Simulation summary

PBEsol on HSE06 geometries predicts that F replacing O adjacent to Y replacing Hf in HfO2 (Pca2_1, #29) (charge +1, spin 1/2, on the O site with 3 Hf at a mean 2.10 Å, about C1 symmetry, nucleus: Hf with 7 O at 2.03 to 2.28 Å, 4.54 Å from the atom with the most spin) (remark: the electron may be partly the host's own) has a net spin within the atom's Voronoi cell of 0.000 electrons.